First-principles data

NbGaO₄ in I4̄, No. 82, zinc atom occupying a gallium lattice site, 1/4 substitution / vdW-DF-cx / theoretical widest gap in the density of states around E_F: 5.070 eV / theoretical occupied-unoccupied gap: 0.000 eV
Al₃Ga₃N₅P in Pm, No. 6, neutral nitrogen vacancy (site 1 of 5), 24-atom cell, chemical potentials of the pure elements / DFT-r2SCAN / energy of formation: 4.56 eV
InScLa₂O₆ in P2₁/c, No. 14, (010) face, 11.3 Å thin film / MACE-MPA-0 (machine-learned potential) / surface energy per unit area: 1.06 J m-2
ZnMn₂C, slab model of the (112̄0) surface, slab thickness of about 8 Å, surface indexed in the ordered cell / DFT-HSE06 / mean density of states in a window of roughly ±0.2 eV centred on E_F: 0.229 states/eV per atom / spin polarization near E_F: 9.40 % / largest on-site spin moment: 3.267 μ_B
Al₅GaSrBa₄ in P6̄m2, No. 187, neutral barium vacancy (14-fold site), supercell size: 33 atoms / DFT (LDA) / mean density of states in a window of roughly ±0.4 eV centred on E_F: 0.743 states/eV per atom
ordered CdS₀.₄Se₀.₂Te₀.₄ in Cm, No. 8, (010) face, 6.5 Å thin film / DFT-HSE06 / surface energy per unit area: 0.31 J m-2
CoRu₅Sc₆ in Immm, No. 71, neutral cobalt on the ruthenium site (site 2 of 3), supercell size: 24 atoms / DFT-PBEsol / mean density of states in a window of roughly ±0.4 eV centred on E_F: 0.886 states/eV per atom
Rb₄HCl₂Br in P2/m, No. 10, neutral chlorine vacancy (site 1 of 2), supercell size: 32 atoms / DFT-r2SCAN / theoretical widest gap in the density of states around E_F: 2.204 eV / theoretical occupied-unoccupied gap: 0.955 eV
Li2ZnSiSe2Te2 in C2 / DFT-r2SCAN / E_f: -0.78 eV per atom
Ag₃Zr₂ in P4/nmm, No. 129, (100) face, 3.5 Å thin film / r2SCAN+D3(BJ)-ATM / mean density of states in a window of roughly ±0.2 eV centred on E_F: 0.864 states/eV per atom
Nb₂Ta₅ in I4/mmm, No. 139, (101) face, 9.7 Å thin film / r2SCAN+SOC / electron work function: 3.71 eV
ordered Cd₂Zr₀.₂₅Ti₀.₇₅O₄ in P2, No. 3 / DFT-PBEsol / atomic volume: 13.3 A^3/atom
AlPt₂TiSr in I4̄m2, No. 119, germanium atom occupying an aluminum lattice site, 1/5 substitution / DFT (LDA) / mean density of states in a window of roughly ±0.4 eV centred on E_F: 0.883 states/eV per atom
PtCo₂ in Pnma, No. 62, (100) face, 10.3 Å thin film / MACE-MPA-0 (machine-learned potential) / surface energy per unit area: 2.35 J m-2
BiPd₁₄Pt in Amm2, No. 38, neutral platinum on the palladium site (site 7 of 7), supercell size: 32 atoms / r2SCAN+rVV10+SOC / mean density of states in a window of roughly ±0.4 eV centred on E_F: 1.399 states/eV per atom
NbTaHf in P3m1, No. 156, (112̄0) face, 7.0 Å thin film / r2SCAN+SOC / mean density of states in a window of roughly ±0.2 eV centred on E_F: 1.350 states/eV per atom
WTaN in P4/nmm, No. 129, zirconium atom occupying a tantalum lattice site, 1/8 substitution / WC (remark: doubtful: it includes the strain energy of another functional's geometry) / energy of substitution: -1.25 eV
ordered In₀.₇₅Ga₀.₂₅Te₀.₂₅Se₀.₅S₀.₂₅ in Pm, No. 6 / PET-OMAD-S+D3(BJ) (machine-learned potential) / atomic volume: 26.9 A^3/atom
InGaSe2 in P3m1, neutral Ga vacancy (site 2 of 2), 32-atom cell / DFT (LDA) (remark: doubtful: the moment doesn't fit the electron count, so bands are partly filled on this k-mesh) / net μ_spin per cell: 0.506 μ_B / largest on-site spin moment: 0.067 μ_B
Zn₃Cd₄S₇ in Imm2, No. 44 / DD-RSH-CAM / theoretical widest gap in the density of states around E_F: 2.785 eV / theoretical occupied-unoccupied gap: 2.785 eV
Hf2Ta2CN3 in P-3m1, (11-20) surface, 6.1 Å film / AM05 / mean density of states in a window of roughly ±0.2 eV centred on E_F: 0.450 states/eV per atom
ordered In₀.₂Ga₀.₈P₀.₄Sb₀.₆ in R3m, No. 160, (112̄0) face, 8.4 Å thin film / DFT-r2SCAN / ionization energy: 5.02 eV
Al₃GaN₃As in P3m1, No. 156 / r2SCAN+D3(BJ)-ATM / mean density of states in a window of roughly ±0.2 eV centred on E_F: 0.088 states/eV per atom
Cu₄Ag₃ in R3̄m, No. 166, (112̄0) face, 5.5 Å thin film / DFT-PBEsol (remark: doubtful: the k-mesh, or the interpolation on it, may be too coarse) / mean density of states in a window of roughly ±0.2 eV centred on E_F: 0.331 states/eV per atom
CrSi2-type TaGe₂ / DFT (LDA) / mean density of states in a window of roughly ±0.2 eV centred on E_F: 0.366 states/eV per atom
Sb₂S₃, nanosheet / DFT-r2SCAN / CBM depth below vacuum: 3.98 eV
In₃AgAuPtY₃ in P3, No. 143, neutral interstitial platinum, 27-atom cell, chemical potentials of the pure elements / PET-OMAD-S (machine-learned potential) / energy of formation: 1.06 eV
CuSc₃ in Pnma, No. 62, (001) face, 9.0 Å thin film / r2SCAN+D3(BJ)-ATM / electron work function: 3.80 eV
Zn₆MgSe₇ in R3m, No. 160, neutral zinc vacancy (site 3 of 6), 42-atom cell, chemical potentials of the pure elements / DFT-HSE06 (remark: doubtful: it includes the strain energy of another functional's geometry) / energy of formation: 4.63 eV
RuWNbTa in F4̄3m, No. 216, (110) face, 9.0 Å thin film / WC / mean density of states in a window of roughly ±0.2 eV centred on E_F: 0.761 states/eV per atom
Ga₄Ag₂PdBa in R3̄m, No. 166 / PBEsol+DMFT / largest local d moment surviving at long times in the paramagnet: 0.000 μ_B / highest instantaneous on-site magnetic moment of the d electrons: 0.714 μ_B / m*/m_band: 1.002
CsClF2 in C2/m, (100) surface, 12.5 Å film / DFT-PBEsol / CBM depth below vacuum: 3.19 eV